Simulation summary

Q: What does r²SCAN+rVV10//rev-vdW-DF2 give for Si3H8_ads + I_ads → SiH3SiH2SiH2_ads + HI_ads on the Si-terminated tetragonal MoSi2(112) surface pre-covered by 5.6 iodine atoms per square nanometre (1.24 nm² cell) (remark: the same calculation in rev-vdW-DF2 missed its lab check on clean surfaces' barriers; the barrier may be far too high, as the path may not begin at the reactant's lowest pose; the surface itself rearranges; the layer rearranges into a higher form than its reference, and a lower one may exist; the search may have missed a lower arrangement of the layer)?
A: The ETS(covered) − ETS(clean), both relative to the gas phase is 1.40 eV.

Q: What does r²SCAN+rVV10//rev-vdW-DF2 give for H2O2* dissociation to OOH* and H* on the Mo(110) surface with 2.3 preadsorbed EtCp ligands per nm² (1.75 nm² cell) (remark: the same calculation in rev-vdW-DF2 missed its lab check on clean surfaces' barriers; only an estimate, as no saddle converged; the clean surface's cell may differ in width; the clean surface's value is doubtful; the top lies below the separated reactants or products)?
A: The ETS(covered) − ETS(clean), both relative to the gas phase is 0.17 eV.

Q: What does rev-vdW-DF2 give for the reaction SiH3CH3* → CH3* + SiH3* on Ni/Si-terminated NiSi(111) precovered with 1.7 CH2CHCH2 per nm² (1.16 nm² cell) (remark: this method missed its lab check on clean surfaces' barriers; the clean surface was searched harder than the layer; it binds differently on the clean surface)?
A: The ETS(covered) − ETS(clean), both relative to the gas phase is -0.42 eV.

Q: What does r²SCAN+rVV10//rev-vdW-DF2 give for the reaction Rh(acac)3* + O* → Rh(CH3C(O)CHC(CH2)O)(acac)2* + OH* on Rh(211) precovered with 5.6 O per nm² (1.78 nm² cell, acac: acetylacetonate) (remark: the same calculation in rev-vdW-DF2 missed its lab check on clean surfaces' barriers; the slab's lower magnetic state isn't used; the clean surface's cell may differ in width)?
A: The ETS(covered) − ETS(clean), both relative to the gas phase is 2.36 eV.

Q: What does r²SCAN+rVV10//rev-vdW-DF2 give for the reaction Ru(CH2CHCH2)2(cod)* → Ru(CH2CHCH2)2* + cod* on Ru(0001) precovered with 10.1 H per nm² (1.59 nm² cell, cod: 1,5-cyclooctadiene) (remark: the same calculation in rev-vdW-DF2 missed its lab check on clean surfaces' barriers; the search may have missed a lower arrangement of the layer; DFT didn't follow the whole path; the clean surface's value is doubtful; it binds differently on the clean surface)?
A: The ETS(covered) − ETS(clean), both relative to the gas phase is 0.38 eV.

Task: estimate the r²SCAN+rVV10//rev-vdW-DF2 result for Ir(hfac)(CO)2(ads) → Ir(CF3C(O)CC(CF3)O)(CO)2(ads) + H(ads) on Ir(111) bearing 15.5 Zn atoms per square nanometre (1.61 nm² cell, hfac: hexafluoroacetylacetonate) (remark: the same calculation in rev-vdW-DF2 missed its lab check on clean surfaces' barriers; it binds differently on the clean surface).
Answer: ETS(covered) − ETS(clean), both relative to the gas phase 3.15 eV

Q: What does RPBE//rev-vdW-DF2 give for the decomposition of Al(CH3)2Cl* to Al(CH3)Cl* + CH3* on the (111) face of Al3Sc terminated by both aluminum and scandium and carrying 16.4 Al adatoms per square nanometer (1.16 nm² cell) (remark: the saddle has no imaginary mode on a rigid slab; the surface itself rearranges; it binds differently on the clean surface)?
A: The ETS(covered) − ETS(clean), both relative to the gas phase is -0.33 eV.

Task: estimate the rev-vdW-DF2 result for the elementary step SiHCl3* → SiCl3* + H* on the Si-terminated (110) surface of Mo3Si at a preadsorbed Si coverage of 8.9 nm⁻² (1.35 nm² cell) (remark: this method missed its lab check on clean surfaces' barriers; it binds differently on the clean surface; the clean surface's value is doubtful).
Answer: ETS(covered) − ETS(clean), both relative to the gas phase 0.42 eV

Q: What does optB88-vdW//rev-vdW-DF2 give for H loss from adsorbed SiH3CH3 to give SiH2CH3* and H* on the Co/Si termination of CoSi(100) in the presence of preadsorbed Si (13.7 atoms nm⁻²) (1.17 nm² cell) (remark: the same calculation in rev-vdW-DF2 missed its lab check on clean surfaces' barriers; it binds differently on the clean surface)?
A: The ETS(covered) − ETS(clean), both relative to the gas phase is 1.18 eV.

Task: estimate the r²SCAN+rVV10//rev-vdW-DF2 result for the splitting of surface-bound AlI3 into surface-bound AlI2 and I on the Al/Co-terminated (110) face of CoAl already carrying 6.6 adsorbed chlorine atoms per square nanometer (0.91 nm² cell) (remark: the same calculation in rev-vdW-DF2 missed its lab check on clean surfaces' barriers; the saddle has no imaginary mode on a rigid slab; the layer rearranges into a higher form than its reference, and a lower one may exist; the slab's lower magnetic state isn't used; it binds differently on the clean surface).
Answer: ETS(covered) − ETS(clean), both relative to the gas phase 2.92 eV

Q: What does r²SCAN+rVV10//rev-vdW-DF2 give for the reaction Pt(CO)* → Pt* + CO* on Si-terminated PtSi(011) (axes b < a < c) precovered with 12.7 Pt per nm² (1.58 nm² cell) (remark: the same calculation in rev-vdW-DF2 missed its lab check on clean surfaces' barriers; the layer has a lower arrangement that the search missed; the barrier may be too high, as the path starts above the reactants' lowest state; the surface itself rearranges; counts from the reactant's rearranged layer; the top may be too high, as its layer is in a higher form than the reactant's; the layer is metastable)?
A: The ETS(covered) − ETS(clean), both relative to the gas phase is -1.01 eV.

Q: What does r²SCAN+rVV10//rev-vdW-DF2 give for the reaction SiHCl3* → SiHCl2* + Cl* on Si-terminated MnP-type RhSi(011) (axes b < a < c) precovered with 3.8 PF3 per nm² (1.58 nm² cell) (remark: the same calculation in rev-vdW-DF2 missed its lab check on clean surfaces' barriers; the clean surface's value is doubtful; it binds differently on the clean surface)?
A: The ETS(covered) − ETS(clean), both relative to the gas phase is 1.26 eV.

Task: estimate the optB88-vdW//rev-vdW-DF2 result for the reaction Cu(P(CH3)3)(acac)* → Cu(P(CH3)3)* + acac* on Al-terminated θ-CuAl2(001) precovered with 5.5 CH3 per nm² (1.83 nm² cell, acac: acetylacetonate) (remark: the same calculation in rev-vdW-DF2 missed its lab check on clean surfaces' barriers; the surface itself rearranges; the layer rearranges into a higher form than its reference, and a lower one may exist; only an estimate, as no saddle converged; the clean surface's value is doubtful).
Answer: ETS(covered) − ETS(clean), both relative to the gas phase 0.67 eV